Q: What does r2SCAN on r2SCAN+rVV10 geometries give for a B atom (in BCl; bonded to Cl, and to 2 O of the surface) of the adsorbed product of the step O-H* + O-BCl2* → (O)2BCl* + HCl (earlier: BCl3 binds at O-H and loses Cl as HCl) on α-cristobalite SiO2(101) with 4.9 single silanols per nm² (coverage 0.61 per nm²) (remark: the product may have lower forms)?
A: The Bader charge of B (ground state) is 2.30 e, the Bader charge of B (with the core hole, counting its charge) is 1.71 e and the adsorbate's gain of Bader electrons with the core hole (which overstates the charge transfer) is 0.85.

Q: What does DFT (PBEsol) give for cleavage along a (0001) plane decorated with B interstitials in hexagonal Co (P6_3/mmc, hexagonal) (4.78 B per nm² or 1 per 4 primitive cells of the plane, neutral cell, cut between atomic planes 1.98 Å apart, with B in the crystal before cleaving)?
A: The Bader charge of B is -0.19 e, the shortest B-Co distance is 1.879 Å, the magnetic moment of B is 0.09 μB and the expansion normal to the sheet is 0.26 Å.

Task: estimate the DFT (r2SCAN) result for B at an Ti site in a-Ti47N33O20 (mean over sites) (remark: a learned potential made the glass).
Answer: Bader charge of B 1.56 e, Bader volume of B 4.2 Å³, magnetic moment of B 0 μB and distance from B to its nearest atom 1.48 Å

Task: estimate the DFT (r2SCAN) result for an additional B atom in a-Ta4N5 (in one cell, at the most stable site, with nearby atoms N 1.45, N 1.49, N 1.50, Ta 2.61, Ta 2.71, Ta 2.97, Ta 2.99 Å away) (remark: a most stable site has a host atom moved to another place, and a lower one may have been missed; a learned potential made the glass).
Answer: Bader charge of B 2.15 e, rough partial volume of B 1.3 Å³ and largest displacement of a host atom (one of Ta) 1.72 Å

Q: What does DFT (r2SCAN) give for an extra B atom in amorphous NbN (relaxed from the largest voids, mean over sites) (remark: a learned potential made the glass)?
A: The Bader charge of B (at the easiest hop's saddle) is 0.56 e, the Bader volume of B (at the easiest hop's saddle) is 7.0 Å³, the magnetic moment of B (at the easiest hop's saddle) is 0 μB and the distance from B to its nearest atom (at the easiest hop's saddle) is 1.47 Å.

Task: estimate the DFT (r2SCAN) result for one B atom captured by the C monovacancy in cubic VC (Fm-3m, cubic) (B next to 6 V) (remark: run without spin, though r2SCAN would give the crystal moments).
Answer: Bader charge of B -1.18 e and Bader volume of B 10.3 Å³

Q: What does DFT (r2SCAN) give for an additional B atom in a-WSi2 (in one cell, at the most stable site, with nearby atoms Si 1.97, Si 2.04, Si 2.10, W 2.24, W 2.25, W 2.32 Å away) (remark: a learned potential made the glass)?
A: The Bader charge of B is -1.54 e, the rough partial volume of B is 8.7 Å³ and the largest displacement of a host atom (one of Si) is 0.98 Å.

Q: What does DFT (r2SCAN) give for a missing N atom adjacent to Be substituting for B in h-BN (at the measured lattice, charge +2)?
A: The Bader charge of B (one atom 1.6 Å from the defect's centre) is 2.21 e, the Bader charge of N (one atom 1.8 Å from the defect's centre) is -2.22 e, the Bader charge of N (one atom 2.2 Å from the defect's centre) is -2.25 e, the Bader charge of B (one atom 2.3 Å from the defect's centre) is 2.23 e, the Bader charge of N (one atom 2.3 Å from the defect's centre) is -2.22 e and the Bader charge of B (one atom 2.6 Å from the defect's centre) is 2.14 e.

Q: What does DFT (r2SCAN) give for S substituting for N adjacent to B substituting for Al in AlN (charge +1, atom: B with 3 N at 1.60 Å and 1 S at 2.06 Å, part of the defect)?
A: The Bader charge of B (ground state) is 2.09 e.

Task: estimate the DFT (r2SCAN) result for B hopping between interstitial positions in orthorhombic Mo2C (Pbcn, orthorhombic) (at the highest saddle for diffusion along [001], B next to 6 Mo).
Answer: Bader charge of B -0.47 e and Bader volume of B 8.6 Å³